{"compound": "NiAl₂O₄", "space_group": "I4₁/amd", "system": "Al-site Be (Be_Al), 1 in 8", "method": "TM", "DOS near EF (about ±0.4 eV) [states/eV per atom]": 0.359, "spin polarization near the Fermi level [%]": -100, "cell spin magnetic moment [Bohr magnetons]": 9, "highest spin magnetic moment among all atomic sites [Bohr magnetons]": 1.734}
{"compound": "BaMg₅Al₂", "space_group": "Immm", "system": "Ba-site Sr (Sr_Ba), 12.5% Sr", "method": "HSE06", "DOS near EF (about ±0.4 eV) [states/eV per atom]": 0.353}
{"compound": "CuAl₂O₄", "space_group": "I4₁/amd", "system": "Al-site C (C_Al), 1 in 8", "method": "HSE06", "DOS near EF (about ±0.4 eV) [states/eV per atom]": 0.060, "spin polarization near the Fermi level [%]": -67.18, "cell spin magnetic moment [Bohr magnetons]": 3, "highest spin magnetic moment among all atomic sites [Bohr magnetons]": 0.751}
{"compound": "MoIr3", "space_group": "P63/mmc", "system": "Co substituting for Mo, 25% Co", "method": "HSE06", "DOS near EF (about ±0.4 eV) [states/eV per atom]": 0.424, "spin polarization near the Fermi level [%]": -5.02, "cell spin magnetic moment [Bohr magnetons]": 3.89, "highest spin magnetic moment among all atomic sites [Bohr magnetons]": 2.581}
{"compound": "ordered Ba₀.₅Sr₁.₅Zn", "space_group": "P4mm", "method": "MS-B86bl", "DOS near EF (about ±0.4 eV) [states/eV per atom]": 0.909}
{"compound": "Hf₂Ta₂C₃N", "space_group": "Pmmm", "system": "neutral Hf vacancy (V_Hf) (next to 4 C and 2 N), 32-atom cell", "method": "PBEsol", "DOS near EF (about ±0.4 eV) [states/eV per atom]": 0.210}
{"compound": "MoAs", "space_group": "P3m1", "system": "As-site Si (Si_As), 1 in 18", "method": "PBEsol", "DOS near EF (about ±0.4 eV) [states/eV per atom]": 0.475}
{"compound": "CaNbO₃", "space_group": "R3c", "method": "PBEsol", "DOS near EF (about ±0.4 eV) [states/eV per atom]": 0.332}
{"compound": "FeCo7Ni2", "space_group": "P3m1", "system": "Zn substituting for Co (site 3 of 7), 14.3% Zn", "method": "LDA", "DOS near EF (about ±0.4 eV) [states/eV per atom]": 1.060, "spin polarization near the Fermi level [%]": -36.32, "highest spin magnetic moment among all atomic sites [Bohr magnetons]": 2.145}
{"compound": "Hf2Ta5C7", "space_group": "R-3m", "system": "W substituting for Ta (site 1 of 3), 20% W", "method": "SCAN+rVV10", "DOS near EF (about ±0.4 eV) [states/eV per atom]": 0.274}
{"compound": "TiMoN", "space_group": "P4/nmm", "system": "neutral Ti vacancy (V_Ti), 24-atom cell", "method": "r²SCAN", "DOS near EF (about ±0.4 eV) [states/eV per atom]": 0.496}
{"compound": "InSnSb", "space_group": "P3m1", "system": "Sn-site Ga (Ga_Sn), 16.7% Ga", "method": "LAK", "DOS near EF (about ±0.4 eV) [states/eV per atom]": 0.353}
{"compound": "Nb₃Pd₂", "space_group": "I4/mmm", "method": "PBEsol", "DOS near EF (about ±0.4 eV) [states/eV per atom]": 0.736}
{"compound": "TiTaSb", "space_group": "I4/mmm", "method": "TM", "DOS near EF (about ±0.4 eV) [states/eV per atom]": 0.631}
{"compound": "ordered V₂Al₀.₅Ga₂.₅", "space_group": "P1", "method": "LDA", "DOS near EF (about ±0.4 eV) [states/eV per atom]": 0.530}
{"compound": "ordered SrMg₀.₅Zn₀.₅", "space_group": "P4/mmm", "system": "Zn-site Li (Li_Zn), 25% Li", "method": "PBEsol", "DOS near EF (about ±0.4 eV) [states/eV per atom]": 0.818}